DFT results

hexagonal In2TeSe [P63mc], Sn at the In position (Sn_In) (next to 1 In and 3 Se), 1 of 16 replaced by r²SCAN+D3(BJ) -> lattice constant a 4.193 Å, lattice constant c 17.45 Å, mean distance from the doped site to its 4 nearest neighbours 2.784 Å, change in volume per atom 0.481 %
orthorhombic HfTiSi2 (010) surface [Pmc21], 5.1 Å thin film by r2SCAN meta-GGA -> work function 4.18 eV
Sc2Ga2AlN5 [R-3m] by HSE06 hybrid DFT -> calculated widest gap near the Fermi level 2.373 eV, calculated gap between filled and empty levels 2.373 eV
rhombohedral GaAlAs2 [R3m], Sn at the Ga position (Sn_Ga) (site 2 of 2), with 25% tin by r2SCAN meta-GGA (remark: doubtful: the moment doesn't fit the electron count, so bands are partly filled on this k-mesh) -> net spin moment of the cell 0.718 μB, largest spin moment on one atom 0.139 μB
InGaN2 [P3m1] by DFT (PBEsol) -> lattice constant a 3.354 Å, lattice constant c 5.500 Å
Zr3Se2S4, sheet by DFT-LDA -> ionization energy 6.29 eV
HfO2, (100)-oriented slab, around 10 Å in thickness by DFT (PBE) -> calculated band gap 4.13 eV
trigonal Hf2TaNbN4 [P3m1], neutral vacancy on the Nb sublattice (V_Nb), 32 atoms per supercell, pure elements as reference by PET-OMat-S (machine-learned potential) -> defect formation energy 1.83 eV
tetragonal Cd5Se4Te [I-4m2] by DFT (PBE) -> mean electron mass 0.05 m_e
orthorhombic InPtZn [Imma] by r2SCAN meta-GGA -> density of states within about 0.4 eV of the Fermi level 0.300 states/eV per atom
monoclinic SiGeN2O [P21] by DFT-LDA -> mean distance from Si to its 4 nearest neighbours 1.696 Å, mean distance from Ge to its 4 nearest neighbours 1.798 Å
Rb3TaO8 [I-42m], N substituting for O (site 1 of 2), 1 in 16 by revTPSS -> net spin moment of the cell 1 μB, largest spin moment on one atom 0.464 μB
orthorhombic HfNb2MnP2 [Pmn21] by DFT (PBEsol) -> lattice constant a 3.457 Å, lattice constant b 6.551 Å, lattice constant c 7.824 Å, density 9.019 g/cm³, mean distance to the nearest neighbour 2.480 Å, mean distance from Hf to its 6 nearest neighbours 2.562 Å
tetragonal HfZrCu [I4mm] by PET-MAD-S 1.6 (machine-learned potential) -> shear modulus (Hill average) 46.30 GPa, Young's modulus (Hill average) 120.8 GPa, elastic constant C11 146.3 GPa, elastic constant C12 62.30 GPa, elastic constant C13 90.14 GPa, elastic constant C33 160.0 GPa
monoclinic Sn2GeSe6 [C2/m], neutral vacancy on the Sn sublattice (V_Sn), 27 atoms per supercell, pure elements as reference by revPBE+D3(BJ) (remark: doubtful: it includes the strain energy of another functional's geometry) -> defect formation energy 2.70 eV
FePd [R-3m], (11-20) surface, 8.0 Å film by DFT (PBEsol) -> density of states within about 0.2 eV of the Fermi level 0.844 states/eV per atom, spin polarisation near the Fermi level -67.04 %, largest spin moment on one atom 3.020 μB
SnGe [F-43m], (110) surface, 4.3 Å film, hydrogen-capped by PET-OMAD-S (machine-learned potential) -> surface energy relative to the bulk and H2 molecules 0.402 J/m²
α-Fe2O3 [R-3c] by r2SCAN meta-GGA (remark: doubtful: the cells may be in different spin or electronic states, so their differences needn't come from the stated change) -> net moment 2.00 μB/atom; vs lab value: saturation moment per atom = 0.002 μB (α (hematite), in a saturating field, along perpendicular to [111], weak ferromagnetic moment of canted antiferromagnet)
cubic Te (001) surface [Pm-3m], 19.2 Å thin film by DFT (PBE) -> mean distance to the nearest neighbour 3.137 Å, distance between the film's outermost nuclei 15.85 Å, shortest distance between two atoms 3.134 Å
WSSe, neutral S on the Se site (S_Se) in a sheet, supercell of 36 atoms by DFT (PBE) (remark: doubtful) -> ionization energy 5.11 eV
trigonal SnSi3 [P3m1] by HSEsol -> calculated band gap 0.45 eV
HfC, (110)-oriented slab, thickness ~10 Å, S replacing the outermost C atoms by SCAN -> calculated band gap 0.00 eV
beta-BaZn2P2 (100) surface, 5.9 Å thin film by PET-OMat-S (machine-learned potential) -> surface energy 0.75 J/m2
monoclinic W2Se3S [Cm], two-dimensional crystal, 2-layer-thick film by r²SCAN+D3(BJ) -> hole mass (harmonic mean over directions) 1.163 m_e